| formula | symmetry | case | method | remark | result |
|---|---|---|---|---|---|
| intermetallic TaCo2In(110) slab | Fm-3m | 6.4 Å thick | r2SCAN | - | average DOS within approximately ±0.2 eV of the Fermi level 0.738 states/eV per atom; spin polarization near the Fermi level -2.12 %; highest spin moment of any atom 1.409 μB |
| KNa2P (potassium sodium phosphide) | Fm-3m | (110) surface plane, 12.7 Å thick | PBEsol | - | ionization energy 3.03 eV |
| Ca2SnTe3 (calcium tin telluride) | P-3m1 | (11-20) surface plane, 6.7 Å thick | r2SCAN | - | ionization energy 4.01 eV |
| HfSnS2Te2 | P3m1 | neutral vacancy on the Te sublattice (site 2 of 4), pure-element reservoirs, 36-atom supercell | rVV10 | doubtful | defect formation enthalpy ΔHf 2.66 eV |
| CsAu3S2 (cesium gold sulfide) | P-3m1 | neutral O in an interstitial position, 36-atom simulation cell | LDA | - | calculated maximum bandgap in the neighbourhood of the Fermi energy 1.650 eV; calculated energy gap between occupied and unoccupied states 1.650 eV |
| barium disilicide | P4_332 | S atom occupying a Si lattice site, 1/32 substitution | PBEsol | - | ΔE_sub -0.59 eV |
| LiO8 (lithium oxide) | P-1 | Ca atom occupying a Li lattice site, 1/4 substitution | r²SCAN+D3(BJ) | doubtful: a missing or small moment may come from starting with too little spin, or none | ΔE_sub -2.56 eV |
| TiMnO4 (titanium manganese oxide) | P2/c | neutral vacancy on the Ti sublattice, 24-atom simulation cell | r²SCAN+rVV10 | not the ground state | calculated maximum bandgap in the neighbourhood of the Fermi energy 0.725 eV; calculated energy gap between occupied and unoccupied states 0.000 eV |
| Sc3GeN | Cmcm | Bi substituting for Sc (14-fold site), 1 in 18 | r²SCAN+SOC | - | average DOS within approximately ±0.4 eV of the Fermi level 0.607 states/eV per atom |
| TiCoSi4 | R-3m | (11-20) surface, 5.4 Å film | HSEsol | - | average DOS within approximately ±0.2 eV of the Fermi level 0.313 states/eV per atom |
| La3Cu | Imm2 | (100) surface, 9.0 Å film | HSE06 | - | calculated band gap 0.00 eV |
| intermetallic LaIrAl6 | P4/mmm | Ge atom occupying an Al lattice site (9-fold site), 1/24 substitution | PET-MAD-S 1.6 (machine-learned potential) | - | ΔE_sub 0.54 eV |